1. Cs3 H5 Zn1 (space group I4/mcm), boron atom occupying a zinc lattice site, on 1 of 4 sublattice sites: PBEsol energy of substitution 0.54 eV
2. In3Al3P4As2 (space group P3m1), S substituting for P (site 4 of 4), 1 in 12: r²SCAN+D3(BJ) (remark: doubtful: it includes the strain energy of another functional's geometry) energy of substitution 0.29 eV
3. Co1 Fe3 Ni3 Pt1 (space group P4mm), copper atom occupying a nickel lattice site (next to 4 Fe, 4 Ni and 4 Pt), on 1 of 12 sublattice sites: PBEsol energy of substitution 0.18 eV
4. Ag2 Cu1 Sb1 Se4 (space group I4̄2m), lithium atom occupying a silver lattice site, on 1 of 8 sublattice sites: r2SCAN energy of substitution -1.98 eV
5. B1 Ca1 Cu1 N1 (space group P4/nmm), cadmium atom occupying a calcium lattice site, on 1 of 8 sublattice sites: SevenNet-0 (machine-learned potential) energy of substitution 3.36 eV
6. Ta₂Si (ditantalum silicide) (space group I4/mcm), iron atom occupying a silicon lattice site, on 1 of 8 sublattice sites: PET-OMat-S (machine-learned potential) energy of substitution 1.06 eV
7. Bi6 O12 Te1 (space group R3̄), zirconium atom occupying a bismuth lattice site, on 1 of 12 sublattice sites: PBEsol energy of substitution -5.33 eV
8. hexagonal niobium diboride, cadmium atom occupying a niobium lattice site, on 1 of 8 sublattice sites: MACE-MPA-0 (machine-learned potential) energy of substitution 4.70 eV
9. Co6 Fe1 P4 (space group P6̄m2), nickel atom occupying a cobalt lattice site (4-fold site), on 1 of 18 sublattice sites: PBEsol (remark: not the ground state) energy of substitution 0.07 eV
10. La1 P1 Pd2 Sb1 (space group Cmme), silver atom occupying a palladium lattice site (5-fold site), on 1 of 12 sublattice sites: r2SCAN energy of substitution 1.53 eV
11. Mg3Zn5O8 (space group R3m), Ca substituting for Mg (site 3 of 3), 1 in 9: PBEsol energy of substitution 0.01 eV
12. O8 Si1 Ti3 (space group P2/m), palladium atom occupying a silicon lattice site, on 1 of 4 sublattice sites: PBEsol energy of substitution 6.46 eV
13. monoclinic gallium sesquisulfide (space group Cc), arsenic atom occupying a sulfur lattice site (site 1 of 3), on 1 of 24 sublattice sites: PBEsol energy of substitution 1.97 eV
14. Br2 F1 Ge1 Rb1 (space group P2₁/m), gallium atom occupying a germanium lattice site, on 1 of 6 sublattice sites: r²SCAN+D3(BJ)-ATM (remark: doubtful: it includes the strain energy of another functional's geometry) energy of substitution 0.20 eV
15. Ba6IrO2 (space group C2/m), La substituting for Ba (next to 3 O), 1 in 18: HSE06 energy of substitution -0.77 eV
16. P1 Rb1 S3 (space group Immm), arsenic atom occupying a phosphorus lattice site, on 1 of 8 sublattice sites: r2SCAN energy of substitution 1.15 eV
17. Sc4AgCu2Zn (space group R-3m), Pt substituting for Cu, 1 in 8: MACE-MPA-0 (machine-learned potential) energy of substitution -2.16 eV
18. RbKCa2Sb2 (space group P4mm), Ba substituting for Rb, 1 in 4: r2SCAN energy of substitution 0.24 eV
19. Ca1 Ge1 Pt1 Si2 (space group I4mm), lead atom occupying a germanium lattice site, on 1 of 9 sublattice sites: BLYP (remark: doubtful: it includes the strain energy of another functional's geometry) energy of substitution 1.05 eV
20. Al1 Co2 Si2 (space group P3̄m1), zinc atom occupying an aluminum lattice site, on 1 of 9 sublattice sites: WC (remark: doubtful: it includes the strain energy of another functional's geometry) energy of substitution 0.81 eV
21. Al7 As4 P3 (space group P1), germanium atom occupying an arsenic lattice site (site 4 of 4), on 1 of 8 sublattice sites: GAM (remark: doubtful) energy of substitution 1.75 eV
22. SrAu3Si2 (space group P-1), Al substituting for Si (6-fold site), 1 in 8: PBEsol energy of substitution -0.47 eV
23. Co1 V3 (space group Pm3̄n), platinum atom occupying a cobalt lattice site, on 1 of 8 sublattice sites: BEEF-vdW energy of substitution -0.79 eV
24. Ag8 Al4 Y1 (space group C2/m), copper atom occupying a silver lattice site (12-fold site), on 1 of 16 sublattice sites: r2SCAN (remark: doubtful: it includes the strain energy of another functional's geometry) energy of substitution -0.05 eV
25. As1 La2 Sb1 (space group R3̄m), phosphorus atom occupying an antimony lattice site, on 1 of 7 sublattice sites: PBEsol energy of substitution -0.43 eV
26. MgMo2Si2 (space group P4/mbm), Ti substituting for Mo, 1 in 12: HSE06 energy of substitution -0.22 eV
27. AgGaTe2 (space group I-42d), Be substituting for Ag, 1 in 8: MACE-MPA-0 (machine-learned potential) energy of substitution 0.38 eV
28. Ag3 Bi2 Cs1 Rb2 (space group R3̄m), zinc atom occupying a silver lattice site, on 1 of 12 sublattice sites: r2SCAN (remark: doubtful) energy of substitution 0.76 eV
29. Pd3 Pt2 Y1 (space group C2/m), iridium atom occupying a platinum lattice site (next to 6 Pd and 6 Pt), on 1 of 12 sublattice sites: r2SCAN energy of substitution 0.50 eV
30. Al1 Ga1 Sc1 (space group P6̄m2), tantalum atom occupying a scandium lattice site, on 1 of 12 sublattice sites: PBEsol (remark: doubtful) energy of substitution 1.68 eV
31. famatinite (Cu₃SbS₄), gallium atom occupying an antimony lattice site, on 1 of 4 sublattice sites: PBEsol energy of substitution -1.54 eV
32. Ag2 Mg1 Se4 Sn1 (space group I4̄), lead atom occupying a tin lattice site, on 1 of 4 sublattice sites: HSE06 (remark: doubtful: it includes the strain energy of another functional's geometry) energy of substitution 0.89 eV